DFT results

With r2SCAN meta-GGA, we obtain for monoclinic CaLaF5 (C2/c) a theoretical band gap of 7.42 eV. With r2SCAN meta-GGA, we obtain for orthorhombic La4Ni3Pt (Pmm2) an avg. Bader vol. (La) of 23.5 Å3, an avg. Bader vol. (Ni) of 21.7 Å3 and an avg. Bader vol. (Pt) of 28.3 Å3. With r2SCAN meta-GGA, we obtain for orthorhombic Zr5Ga (Cmmm) a formation energy from the elements of -0.20 eV atom⁻¹. With r2SCAN meta-GGA, we obtain for orthorhombic V2PdPt (Cmmm) a N(EF) with SOC of 0.91 per eV per atom. Calculations on Ca2PtAl3 (P63/mmc) with r2SCAN meta-GGA yield a V/N of 19.7 Å3/atom. With r2SCAN meta-GGA, we obtain for orthorhombic Sc4GeC2 (Cmcm) a saturation magnetic polarisation Js of 0.065 T and a Fermi-level spin polarization of 75 %. Calculations on rhombohedral CsRb3K4I8 (R-3m) with r2SCAN+rVV10 yield a theoretical SOC-corrected band gap of 4.14 eV. Calculations on trigonal BaMg2Sb2 (P-3m1) with r2SCAN+rVV10 yield a B0 of 41 GPa. Calculations on tetragonal CrCo2Zn (P4/mmm) with r2SCAN meta-GGA yield a Re(ε) at 633 nm of 6.0 and an imaginary permittivity ε″ at 633 nm of 34. Calculations on cubic Rh2Ge (Fm-3m) with HSE06 hybrid DFT yield a theoretical band gap of 0.00 eV. Calculations on monoclinic Ca4CoNi2C5 (C2/m) with r2SCAN meta-GGA yield an avg. Bader vol. (Ca) of 13.7 Å3, an avg. Bader vol. (Co) of 18.7 Å3, an avg. Bader vol. (Ni) of 19.0 Å3 and an avg. Bader vol. (C) of 15.1 Å3. Calculations on monoclinic Y2ZnGe (P21/m) with r2SCAN meta-GGA yield a saturation magnetic polarisation Js of 0.079 T and a Fermi-level spin polarization of 25 %.